{"compound": "Y3PdCu2 (110) surface", "space_group": "P4/mmm, tetragonal", "system": "7.3 Å thick film", "method": "r²SCAN+rVV10", "density of states N(E) averaged over approximately EF ± 0.2 eV [states/eV per atom]": 0.781}
{"compound": "SrV3O7", "space_group": "Pmmn", "system": "Fe substituting for V (10-fold site), 16.7% Fe", "method": "PBEsol+DMFT", "largest lasting magnetic moment of any d shell in the paramagnetic regime [Bohr magnetons]": 4.624, "largest instantaneous d-shell moment m_inst [Bohr magnetons]": 4.660}
{"compound": "Li2UBr6", "space_group": "P-31c, trigonal", "system": "sheet, 1 monolayer", "method": "rVV10+SOC", "remark": "not the ground state", "ionisation energy [eV]": 5.52}
{"compound": "Ga3N2P (010) surface", "space_group": "Cmc21, orthorhombic", "system": "8.8 Å thick film", "method": "HISS", "theoretical lowest direct band-gap energy E_dir [eV]": 3.109}
{"compound": "Zr6PtPd", "space_group": "Pm-3, cubic", "method": "PBEsol", "density of states N(E) averaged over approximately EF ± 0.4 eV [states/eV per atom]": 1.112}
{"compound": "MgZn3O4", "space_group": "I4/mmm", "system": "(100) surface, 4.3 Å film", "method": "HISS", "ionisation energy [eV]": 6.17}
{"compound": "ZrTi4Ir", "space_group": "C2/m, monoclinic", "system": "Ag_{Ti} (13-fold site), 1 of 24 replaced", "method": "BEEF-vdW", "remark": "doubtful: it includes the strain energy of another functional's geometry", "ΔE_sub [eV]": 0.68}
{"compound": "Ti5WRu4", "space_group": "P4/mmm, tetragonal", "method": "HSE06", "density of states N(E) averaged over approximately EF ± 0.2 eV [states/eV per atom]": 0.308}
{"compound": "LaOH (110) surface", "space_group": "F-43m, cubic", "system": "11.9 Å thick film", "method": "HSE06", "ionisation energy [eV]": 5.04}
{"compound": "LaAl3Si", "space_group": "I4mm, tetragonal", "system": "V_{Al}^{0} (4-fold site), pure-element reservoirs, 25-atom supercell", "method": "r²SCAN+rVV10", "remark": "doubtful: it includes the strain energy of another functional's geometry", "formation energy E_f [eV]": 0.64}
{"compound": "Fe2O3", "space_group": "R-3c", "system": "Sb substituting for Fe, 1 in 16", "method": "r2SCAN", "a-axis lattice constant [Å]": 5.112, "unit-cell parameter c [Å]": 13.84, "average of the 6 shortest interatomic distances from the doping site [Å]": 1.995, "change in cell volume per atom [%]": 20.84}
{"compound": "Ag2ZnGeS4", "space_group": "Pmn21", "system": "Cd substituting for Zn, 1 in 4", "method": "r2SCAN", "ΔE_sub [eV]": 0.27}
{"compound": "Mg3RhCu2In3", "space_group": "P-62m", "system": "(10-10) surface, 19.7 Å film", "method": "PBEsol", "surface energy γ [J/m2]": 0.94}
{"compound": "SrRhIrGe2", "space_group": "F222, orthorhombic", "method": "MACE-MPA-0 (machine-learned potential)", "mean atomic volume [A^3/atom]": 19.7}
{"compound": "B19 WIr", "space_group": "Pmma", "method": "r²SCAN+SOC", "density of states N(E) averaged over approximately EF ± 0.2 eV [states/eV per atom]": 0.596, "average electron speed at the Fermi level [10⁵ m/s]": 5.382}
{"compound": "ordered Ga0.5Al0.5P0.5Sb0.5", "space_group": "P2/m, monoclinic", "system": "Ga_{P}^{0}, supercell of 32 atoms", "method": "r²SCAN+D3(BJ)", "remark": "doubtful: the moment doesn't fit the electron count, so bands are partly filled on this k-mesh", "theoretical E_LUMO − E_HOMO [eV]": 0.000}
{"compound": "Pd3AuSn2Sb6", "space_group": "R-3", "system": "Cd substituting for Pd, 1 in 6", "method": "SevenNet-l3i5 (machine-learned potential)", "ΔE_sub [eV]": 1.34}
{"compound": "KSnFI2", "space_group": "P21/m", "method": "r²SCAN+D3(BJ)", "a-axis lattice constant [Å]": 8.265, "b [Å]": 4.487, "unit-cell parameter c [Å]": 9.170}
{"compound": "Na2MgAlF7", "space_group": "Imma, orthorhombic", "system": "S_{F} (next to 1 Al), 1 of 28 replaced", "method": "SevenNet-0 (machine-learned potential)", "ΔE_sub [eV]": 5.50}
{"compound": "SrCu3Ge2 (100) surface", "space_group": "C2/m, monoclinic", "system": "7.1 Å thick film", "method": "r2SCAN", "mean nearest-neighbor separation [Å]": 2.529, "geometric slab thickness excluding atomic radii [Å]": 5.327, "shortest interatomic distance d_min [Å]": 2.362}
{"compound": "BaScAu (100) surface", "space_group": "P4/nmm, tetragonal", "system": "7.2 Å thick film", "method": "rev-vdW-DF2", "E_vac − EF [eV]": 2.74}
{"compound": "Mg2ScNbO6", "space_group": "R3, rhombohedral", "system": "S_{O} (site 1 of 2), 1 of 24 replaced", "method": "PBEsol", "theoretical max. energy gap near EF [eV]": 2.710, "theoretical E_LUMO − E_HOMO [eV]": 2.710}
{"compound": "Y2RuPt3Ga4", "space_group": "P-4m2", "system": "neutral Ru vacancy, 40-atom cell", "method": "r2SCAN", "average outward relaxation of the first-neighbor shell around the defect [Å]": -0.254, "largest host-atom relaxation distance [Å]": 0.274}
{"compound": "Fe4Co5Ni7", "space_group": "P2/m, monoclinic", "system": "V_{Fe}^{0} (site 4 of 4), pure-element reservoirs, 32-atom supercell", "method": "PBEsol", "formation energy E_f [eV]": 2.17}